Calculated properties

TlNiAsO4 (space group R-3) was studied in HSE06 hybrid DFT, where its calculated band gap equals 4.50 eV. LaHfNi4Al2 (space group P-6m2) was studied in r2SCAN meta-GGA, where its Ni 3d orbital occupancy per atom equals 8.9, its occupied Ni 3d band center relative to the Fermi level equals -2.10 eV, its Al 3p orbital occupancy per atom equals 2.4 and its occupied Al 3p band center relative to the Fermi level equals -3.11 eV. TiSb3S8 (space group R-3m) was studied in r2SCAN+rVV10, where its absolute value of eQV_zz/h at the antimony nucleus equals 31.0 MHz and its highest pure quadrupole resonance frequency of antimony equals 8.76 MHz. Within r2SCAN meta-GGA, Al7Ca2 (space group R-3m) is found to have a formation energy from the elements of -0.22 eV atom⁻¹.